The neutral copper interstitial (Cu_i) in BaOsBiO6 (No. 149) (27-atom cell, μ_i = μ_i(pure element)) was studied in SevenNet-0 (machine-learned potential), where its E_form equals 1.7 eV.
Within r2SCAN, Cl substituting for Ge in hexagonal-diamond Ge (P63/mmc) (1 in 36) is found to have a substitution energy E_sub of 1.8 eV.